Calculated properties

Within DFT (PBE), Nb2CN (space group R-3m, no. 166) is found to have a lattice constant a of 3.154 Å, a lattice constant c of 15.50 Å, a density of 7.900 g/cm³, a mean distance to the nearest neighbour of 2.206 Å, a shortest distance from Nb to its first shell of neighbours of 2.178 Å and a longest distance from Nb to its first shell of neighbours of 2.290 Å.
Within DFT (PBEsol), ZrMoN2 (space group C2/m) (-0.8% biaxial strain in the (001) plane) is found to have a lattice constant a of 15.11 Å, a lattice constant b of 2.999 Å, a lattice constant c of 5.766 Å, a density of 8.207 g/cm³, a mean distance to the nearest neighbour of 2.172 Å and a shortest distance from Mo to its first shell of neighbours of 2.121 Å.
GaAl2PAs2 (space group Cm, no. 8) was studied in DFT (PBEsol), where its lattice constant a equals 13.13 Å, its lattice constant b equals 3.963 Å, its lattice constant c equals 5.597 Å, its density equals 3.837 g/cm³, its mean distance to the nearest neighbour equals 2.396 Å and its β of the conventional cell equals 115.2 °.
Within DFT (PBE), In3AsSb2 (space group Imm2, no. 44) is found to have a lattice constant a of 4.598 Å, a lattice constant b of 13.77 Å, a lattice constant c of 6.465 Å, a density of 5.379 g/cm³, a mean distance to the nearest neighbour of 2.749 Å and a shortest distance from In to its first shell of neighbours of 2.684 Å.